Simulation summary

Calculations on monoclinic ordered Mo₀.₅W₀.₅Ni₄ [P2/m, no. 10] with EAM (force field) yield a cell volume per atom of 12 Å³ per atom.
Calculations on the (100) face of orthorhombic Ni₃Co [Imm2, no. 44] (7.3 Å thin film) with LDA yield a DOS within ~0.2 eV of EF of 1.523 states/eV per atom, a spin polarization near the Fermi level of -84.86 % and a highest spin magnetic moment among all atomic sites of 1.927 μ_B.
With SCAN+rVV10, we obtain for Cu substituting for Cd (site 1 of 3) in MgCd7O8 [P3m1] (14.3% Cu) a calculated highest occupied to lowest unoccupied eigenvalue gap of 0.000 eV.
With PET-MAD-S 1.6 (machine-learned potential), we obtain for the (001) face of tetragonal SnPt₈ [I4/mmm, no. 139] (4.0 Å thin film) a surface formation energy of 1.9 J/m².
With PET-MAD-S 1.6 (machine-learned potential), we obtain for PtB [I4/mmm] an E_f of -0.2 eV/atom.
Calculations on the (11-20) surface of IrRhCoNi [R3m] (3.9 Å film) with r²SCAN (remark: doubtful) yield an electron work function of 4.5 eV.
With r²SCAN, we obtain for the (001) face of orthorhombic CuPd₂Pt [Cmcm, no. 63] (9.6 Å thin film) a surface formation energy of 1.8 J/m².
Calculations on a (110)-oriented film of InPd₂Zr (~7 Å thick, outermost In replaced by Al) with HSE yield an electron work function of 4.2 eV.
With r²SCAN, we obtain for a neutral vacancy on the C sublattice in tetragonal AlCo₂RuC [P4/mmm, no. 123] (30-atom simulation cell, with respect to the elemental phases) (remark: doubtful) an energy of formation of 0.1 eV.
With r2SCAN+rVV10, we obtain for Ta at the Zn position in zinc blende ZnTe (sublattice concentration 1/16) a substitution energy of 3.7 eV.
Calculations on the (100) face of monoclinic ordered In₂S₁.₅Se₁.₅ [C2, no. 5] (4.9 Å thin film) with HSE yield an EA of 5.1 eV.
Calculations on tetragonal Ga₅CuTi₄ [P4/m, no. 83] with r2SCAN+D3(BJ)-ATM yield an E_f of -0.5 eV/atom.